- bare W(110) versus amorphous Si3N4 with 4.3 NH2 and 4.3 NH per nm², initial uptake of methoxo(methyl)bis(methylcyclopentadienyl)hafnium after the inhibitor bis(dimethylamino)dimethylsilane (100 Pa; a layer with a one-molecule gap in each cell wherever it stays), precursor at 10 Pa: transition-state theory on r2SCAN+rVV10 (no better than guessing on published processes) (remark: this method missed its lab check on sticking probabilities; first steps on ideal surfaces, not a film's selectivity; one patch of a glass that a learned potential made; the slab has a lower form; this approach missed its lab check on selectivity; uptake on W(110) may be too low) log10[uptake rate on W(110) / uptake rate on Si3N4] at 150 °C 8.5